Simulation summary

Formula  Space group  System  Theory  Remark  Result
single cobalt atom on the (110) face of rhodium  -  -  RPBE  the same calculation in r2SCAN+rVV10 missed its lab check on barriers  Ed (hopping, easiest direction) 0.397 eV; hopping barrier in the direction with the second-lowest diffusion barrier 1.171 eV; adatom–substrate atom exchange barrier 0.707 eV
2H-tungsten diselenide  -  Se vacancy defect, M_tot = 0 μ_B at q = 0, M_tot = 1 μ_B at q = -1  DD-r²SCAN  such values missed their lab check  Franck–Condon relaxation energy in charge state 0 after a vertical transition from charge state -1 0.11 eV; Huang–Rhys factor in charge state 0, starting from the geometry of charge state -1 8.0; effective phonon frequency ħΩ for charge state 0 in the 0/-1 configuration coordinate diagram 14 meV; Franck–Condon relaxation energy in charge state -1 after a vertical transition from charge state 0 0.12 eV; Huang–Rhys factor in charge state -1, starting from the geometry of charge state 0 8.3; effective phonon frequency ħΩ for charge state -1 in the 0/-1 configuration coordinate diagram 14 meV
low quartz (silica)  -  Mg on the Si site neighboring S on the O site, charge +1, spin 1/2, about C1 symmetry, nucleus: O with 2 Si at 1.61 to 1.64 Å, 3.01 Å from the atom with the most spin  hybrid DFT (HSE06)  this charge is never the stable one  spin-up minus spin-down p occupation in the atom's PAW sphere 0.009 electrons
subsurface interstitial O under the Pt(111) surface  -  the most weakly bound atom of an adsorbed layer of 14.8 O atoms/nm² (7 per cell), with the others left on the surface, most stable site 2.15 to 4.3 Å deep  rev-vdW-DF2  this method missed its lab check on pure metals; metastable, as a structure with a displaced host atom lies lower; reference state: metastable, as a structure with a displaced host atom lies over 1 eV lower  ΔE relative to on-surface O 0.27 eV
the gas-phase oxidative addition RuCl2(CO)2 + H2O → RuH(OH)Cl2(CO)2  -  -  PW6B95-D3(BJ)//ωB97X-D3(BJ)  the same calculation in ωB97M-V missed its lab check on transition metals' reaction enthalpies  ΔH_rxn at 298 K 103.2 kJ/mol
amorphous In-Zn-O with In:Zn = 1:5  -  In atom (with a share of the trapped electrons; neighbours O at 2.15, 2.25 and 2.48 Å; nearest metal Zn at 2.71 Å; 2.31 Å from the defect) at an O vacancy holding one H (charge -1; as H on metal; the missing O was bonded to 2 In and 2 Zn; nearest metals Zn at 1.8 Å, Zn at 2.0 Å, In at 2.3 Å, In at 2.7 Å and Zn at 3.4 Å)  HSE06 ΔSCF on r²SCAN geometries  not checked against measurements; a learned potential made the glass; it may ionize in a larger cell; metals trap two of the electrons, and in HSE06 such forms are almost never as stable as charge +1; without the cell's charged background, about 0.2 eV higher per unit of positive charge  In 3d BE shift vs. mean In BE of the defect-free film -0.84 eV
amorphous indium gallium zinc oxide with an atomic ratio of In:Ga:Zn = 4:1:1  -  O atom (of a hydroxyl; neighbours In at 2.20 Å (which has 6 O), In at 2.21 Å (6 O), In at 2.38 Å (5 O); H at 0.967 Å; 0.97 Å from the defect) at interstitial H (charge +1; as a hydroxyl; nearest metals In at 2.6 Å, In at 2.7 Å, In at 2.7 Å, In at 3.0 Å and In at 3.1 Å), 1 eV broadening, energies calibrated against the measured ZnO peak  LAK with a full core hole on r²SCAN geometries  such values missed their lab check; a learned potential made the glass  O K-edge XANES onset energy at σ = 0.25 Mb 532.94 eV; centre of gravity of the oxygen K-edge X-ray absorption spectrum over 528–548 eV 538.76 eV; X-ray absorption peak energy Ep (O K edge, 1st of 3 peaks) 535.2 eV; energy position of oxygen K-edge XANES peak 2 of 3 537.7 eV; oxygen K-edge NEXAFS peak position (3rd peak out of 3) 541.1 eV
polar orthorhombic (Pca21) HfO2 with Y on 6.25% of the cation sites and compensating vacancies on 1.56% of the O sites  -  Hf30Y2O63 SQS (one configuration), (001) film strained biaxially by +1%, collective polarization reversal with role reversal of polar and spacer layers  DFT (LDA)  not checked against measurements  ΔEsw (switching barrier) 43.4 meV per formula unit; energy difference between the reversed and initial states at fixed dopant positions 15.2 meV per formula unit; spontaneous polarization Ps (half the switched charge along c) 49.0 μC cm⁻²
intermediate of the gas-phase oxygen transfer Ir(CH2CHCH2)(CO)3 + N2O → IrO(CH2CHCH2)(CO)3 + N2  -  singlet, in which the incoming O or N is bound to a CO's carbon  ωB97M-V//ωB97X-D3(BJ)  not checked against measurements  enthalpy minus the summed enthalpies of the isolated reactants, all at 298 K -222.7 kJ/mol
monoclinic zirconia  -  Cr on the Zr site, charge 0, spin 1, about C1 symmetry, nucleus: Zr with 7 O at 2.04 to 2.28 Å, 3.1 Å from the atom with the most spin  r²SCAN on HSE06 geometries  not checked against measurements  CQ(⁹¹Zr) -25.7 MHz
cubic scandium oxide  Ia-3, no. 206  He interstitial defect, in the lowest-lying minimum on its diffusion path  DFT (r2SCAN)  not checked against measurements  lowest eigenvalue of the elastic dipole tensor in charge state 0 (positive for lattice expansion) 2.5 eV; intermediate eigenvalue of the elastic dipole tensor in charge state 0 (positive for lattice expansion) 3.1 eV; largest eigenvalue of the defect force-dipole tensor at charge 0 (positive when the defect expands the lattice) 3.1 eV
amorphous In-Ga oxide (In:Ga = 3:1)  -  In atom (bonded to 5 O; 2.74 Å from the defect) at an O vacancy holding one H (charge +1; as H on metal; the missing O was bonded to 3 In and 1 Ga; nearest metals In at 2.0 Å, In at 2.4 Å, Ga at 2.5 Å, In at 2.6 Å and In at 2.8 Å)  LAK on r²SCAN geometries  such values missed their lab check, which had only other elements; a learned potential made the glass; includes a lasting rearrangement of the glass; the sign means little, as η is near 1  quadrupole coupling constant C_Q of ¹¹⁵In 151 MHz
m-Hf0.5Zr0.5O2 (011) slab in vacuum (P21/c, 8 cation layers)  -  1 HCl adsorbed on each side of the slab per 38 Å² cell, alternating Hf and Zr cation planes  r²SCAN+rVV10  not checked against measurements; sensitive to the arrangement of H  percentage change from bulk in the separation of cation layers 7 and 8 (labelled from the surface whose vacuum level is higher) -8.1 %
isolated Mn adatom at the B-type step (triangular microfacet) on Al(111)  -  -  RPBE  the adatom is metastable, as it's lower once it enters or rearranges the surface  total-energy difference, adatom at the base of the step minus adatom on the terrace -0.899 eV
sodium interstitial in amorphous Ta39Al14N47  -  atom relaxed after insertion at the largest voids, unweighted mean over sites  PBEsol on r²SCAN geometries  the same calculation in r2SCAN missed its lab check; a learned potential made the glass; other atoms move most in some hops; single hops understate the barrier to diffusion  min Em (single hop) 1.73 eV; saddle-point solution energy of the lowest-barrier hop vs. bulk Na 2.61 eV
H diffusion along the coincidence interface of Mo(110) with bcc Ta(110)  -  9:8 coincidence cell, rotation angle 19.5°, Ta strained by 1.1% and 1.1%  DFT (PBEsol)  the same calculation in r2SCAN missed its lab check; an idealized interface; the defect probably lies lower away from the interface; an atom of the conductor has entered the other material  interstitial H migration energy along [-111] 0.30 eV; interstitial H migration energy along [1-12] 0.30 eV
amorphous In-Ga-O with In:Ga = 1:2  -  In atom (bonded to 6 O; 3.66 Å from the defect) at an O vacancy holding two H (charge 0; as two H on metals; the missing O was bonded to 2 In and 1 Ga; nearest metals Ga at 1.9 Å, Ga at 2.7 Å, In at 2.9 Å, Ga at 3.2 Å and In at 3.3 Å)  LAK on r²SCAN geometries  such values missed their lab check, which had only other elements; a learned potential made the glass  quadrupole coupling constant C_Q of ¹¹⁵In 186 MHz
aqueous [Mo(C4H4O6)(H2O)3]⁺  -  octahedral, quartet, ligand bound by 1 alcohol OH and 2 carboxyl O, protonated at alcohol O and coordinated alcohol O; ligand, in any protonation state: L-tartrate  ωB97M-V/SMD//B3LYP-D4 with no outer waters  -  IAO net charge q(Mo) 1.52 e; q_IAO(L-tartrate) -1.14 e; ⟨q_IAO⟩ of the H₂O ligands 0.21 e; max q_IAO(H) 0.450 e; atomic spin population of molybdenum 2.85
hydroxylated anatase TiO2(001) surface (4.7 terminal OH/nm²)  -  C atom (bonded to 3 H and C; one of 3 alike) of intact adsorbed NEt3, surface coverage 0.78 nm⁻²  r²SCAN ΔSCF on r²SCAN+rVV10 geometries  not checked against measurements; the real surface's full reconstruction is left out; at best metastable, as a reacted form is lower  core-level C 1s binding-energy shift (relative to C bonded to 3 H and C in gaseous NEt3) -0.32 eV; initial-state part of the C 1s shift (relative to C bonded to 3 H and C in gaseous NEt3) 0.91 eV; final-state (screening) part of the C 1s shift (relative to C bonded to 3 H and C in gaseous NEt3) -1.23 eV
perovskite superlattice with BaTiO3 and BaSnO3 layered parallel to the (111) plane  -  alternating 2 and 2 cation layers, zero stress, space group R-3m, pseudocubic axes with a ≤ b ≤ c  DFT (PBEsol)  the same calculation in r2SCAN+rVV10 missed its lab check  soft-mode wavenumber along a 37 cm^-1; ω_soft (E ∥ b) 37 cm^-1; soft TO mode frequency for E ∥ c 37 cm^-1; fractional soft-mode contribution to ε_ion along a 0.94; relative contribution of the soft mode to the lattice dielectric constant along b 0.94; relative weight of the soft mode in the phonon part of the permittivity (E ∥ c) 0.94
amorphous indium gallium zinc oxide with an atomic ratio of In:Ga:Zn = 3:2:1  -  Ga atom (bonded to 4 O; 2.70 Å from the defect) at interstitial H (charge -1; as a hydroxyl; nearest metals Ga at 2.3 Å, Zn at 2.6 Å, In at 2.7 Å, Ga at 2.7 Å and Ga at 3.0 Å)  DFT (r2SCAN)  not checked against measurements; a learned potential made the glass; it may ionize in a larger cell; metals trap two of the electrons, and in HSE06 such forms are almost never as stable as charge +1; without the cell's charged background, about 0.2 eV higher per unit of positive charge; with the core hole its sign may differ  Ga 1s XPS binding energy shift (initial-state approximation) referenced to the mean of all Ga sites in the defect-free film 0.14 eV; defect-induced initial-state shift in the Ga 1s binding energy of the same atom 0.29 eV
amorphous In-Ga-Zn oxide (In:Ga:Zn = 2:1:3)  -  Zn atom (bonded to 4 O; 2.86 Å from the defect) at an O vacancy holding two H (charge +2; as one H on metal and a hydroxyl; the missing O was bonded to 4 In; nearest metals In at 2.2 Å, In at 2.2 Å, In at 2.5 Å, Zn at 3.0 Å and In at 3.1 Å)  LAK on r²SCAN geometries  such values missed their lab check; a learned potential made the glass; includes a lasting rearrangement of the glass  ⁶⁷Zn quadrupole coupling constant (C_Q) 24.6 MHz
homogeneous gas reaction Al(C2H5)3 + Br → Al(CH3CH)(C2H5)2 + HBr (abstraction by Br)  -  -  CCSD(T)//ωB97X-D3(BJ)  -  ΔH_rxn at 298 K 20.7 kJ/mol
amorphous InGaZnO4  -  O atom (bonded to 1 In and 2 Ga; 2.86 Å from the defect) at an O vacancy with one H 2.3 Å away (charge -1; as H on metal; the missing O was bonded to 1 In and 2 Ga; the metals nearest to the vacant site are Ga at 1.5 Å, Zn at 1.6 Å, Zn at 2.3 Å, Ga at 2.5 Å and Ga at 3.0 Å)  HSE06 on r²SCAN geometries  such values missed their lab check; a learned potential made the glass; metals trap two of the electrons, and in HSE06 such forms are almost never as stable as charge +1  ¹⁷O quadrupole coupling constant (C_Q) 6.23 MHz
zinc blende AlN co-doped with 25% Be and 25% Hf on the cation sites  -  σ = 0, single SQS configuration, Al24Be12Hf12N48  DFT (r2SCAN)  the same calculation in HSE06 missed its lab check  computed energy band gap (counting any defect levels) 2.38 eV
ferroelectric o-phase (Pca21) Hf0.5Zr0.5O2 (001) layer between two grounded O-terminated IrO2 (100) contacts  -  8 cation planes thick, ordered alloy, rutile IrO2 strained to fit the film, abrupt single-domain model, polarization counted from cubic fluorite, with 1 O added for each outermost cation at its top interface, polarized away from the top interface  r²SCAN+rVV10  not checked against measurements; the film became distorted at an interface; the reference film became distorted at an interface; includes any change in the interface's reconstruction  formation energy of the O-rich interface from the stoichiometric one, referenced to O2 at 0 K without correction 0.58 eV per O added
monoclinic hafnium oxide  P21/c, no. 14  Si on the Hf site neighboring Zr on the Hf site, charge -1, spin 1/2, about C1 symmetry, nucleus: O with 1 Si at 1.67 Å and 2 Hf at 2.10 to 2.18 Å, 1.67 Å from the atom with the most spin  hybrid DFT (HSE06)  -  spin-up minus spin-down p occupation in the atom's PAW sphere 0.040 electrons
hafnon (hafnium silicate)  -  B on the Si site neighboring Y on the Hf site, charge state 0  DFT (r2SCAN)  such values missed their lab check, which had only other elements  initial-state Hf 4f core-level shift ΔEB with respect to the perfect crystal for the atom at 3.9 Å from the defect centre -0.25 eV; initial-state Hf 4f core-level shift ΔEB with respect to the perfect crystal for the atom at 5.2 Å from the defect centre 0.45 eV
ditantalum nitride (Ta2N)  P-31m, no. 162  V_N–S complex, most stable of the nonequivalent N vacancy sites  RPBE on rescaled r²SCAN geometries  not checked against measurements; the lowest interstitial has a host atom off its site, which may take a high barrier to reach; in the undisturbed crystal it would dissolve less, bind to vacancies more strongly and perhaps move faster  log₁₀(N_vac/N_host) for a trapped S fraction of 0.5 at T = 100 °C -33.8; log₁₀(N_vac/N_host) for a trapped S fraction of 0.5 at T = 400 °C -18.8; log₁₀(N_vac/N_host) for a trapped S fraction of 0.5 at T = 800 °C -11.8
pristine Cu2O(111)  -  surface Cu atom (bonded to O, and to C of the adsorbate; 0.7 Å below the adsorbate-free surface's top heavy atom) beside reacted SiMe3Cl (split into C3H9Si (on Cu and O) and Cl (on Cu)), surface coverage 0.81 nm⁻²  PBEsol ΔSCF on r²SCAN+rVV10 geometries  its lab check passed, but had no case like this; another termination may be more stable; the surface is metastable, as it has a lower form; includes a rearrangement of the slab; its calibration, in a metal, may not carry over; other products may be lower; less sure for a transition metal in a compound  Cu 2p3/2 BE (vs. E_vac of the adsorbate-free surface, one-point calibration to experiment) 937.75 eV
first transition state in the aqueous cleavage of the Si-O bond of SiF3-OTi(OH)3 (a cluster model of a silicate of Ti) by H3PO4  -  3 further explicit waters, etchant at 1 mol/L, associative path; at this point: Si-O forms  B3LYP-D4/C-PCM  -  r(Si–O_leaving) 1.595 Å; magnitude of the imaginary frequency ν‡ 179 cm^-1; Si···O distance for the bond being formed 2.241 Å; entering group–reaction centre–leaving group angle 86 degrees
wurtzite gallium nitride  -  Ag interstitial defect, charge +2, spin 1/2, about Cs symmetry, nucleus: Ga with 4 N at 1.90 to 2.01 Å and 1 Ag at 2.57 Å, 2.01 Å from the atom with the most spin, mean of 2 alike  r²SCAN on HSE06 geometries  the isotropic part lacks core polarization; in a test radical the isotropic part was over 25% off the all-electron value  ⁶⁹Ga isotropic hyperfine coupling -71.7 MHz; ⁶⁹Ga anisotropic hyperfine parameter b (A∥ = a + 2b) -1.74 MHz